amorphous In-Ga-Zn oxide (In:Ga:Zn = 1:3:2), hydroxyl's O at interstitial H (charge -1; with two electrons trapped on metals) by HSE06 on r²SCAN geometries (remark: such values missed their lab check; a learned potential made the glass; some sites may ionize in a larger cell; some sites include a lasting rearrangement of the glass; most sites are probably less stable than at charge +1) => size of the quadrupole coupling C_Q of ¹⁷O (mean over 33 sites) 5.98 MHz, size of the quadrupole coupling C_Q of ¹⁷O (lowest of 33 sites) 2.19 MHz, size of the quadrupole coupling C_Q of ¹⁷O (highest of 33 sites) 7.87 MHz, scatter (1σ) of the size of the quadrupole coupling C_Q of ¹⁷O (over 33 sites) 1.13 MHz, size of the quadrupole coupling C_Q of ¹⁷O (mean over the 8 sites where it's bonded to 1 Ga and 1 Zn) 6.56 MHz, size of the quadrupole coupling C_Q of ¹⁷O (mean over the 7 sites where it's bonded to 1 In, 1 Ga and 1 Zn) 5.53 MHz
In-Ga-Zn oxide (amorphous, 3:1:1 metal atomic ratio), O atom (of those within 4 Å) whose 1s level changes most at an O vacancy holding one H (charge -1; with two electrons trapped on metals) by LAK on r²SCAN geometries (remark: such values missed their lab check; a learned potential made the glass; most sites may ionize in a larger cell; some sites aren't minima in HSE06; some sites include a lasting rearrangement of the glass; most sites are probably less stable than at charge +1) => size of the quadrupole coupling C_Q of ¹⁷O (mean over 30 sites) 3.39 MHz, size of the quadrupole coupling C_Q of ¹⁷O (lowest of 30 sites) 1.19 MHz, size of the quadrupole coupling C_Q of ¹⁷O (highest of 30 sites) 5.24 MHz, scatter (1σ) of the size of the quadrupole coupling C_Q of ¹⁷O (over 30 sites) 1.18 MHz, size of the quadrupole coupling C_Q of ¹⁷O (mean over the 3 sites where it's bonded to 2 In and 1 Ga) 3.72 MHz, size of the quadrupole coupling C_Q of ¹⁷O (mean over the 3 sites where it's bonded to 2 In and 1 Zn) 4.93 MHz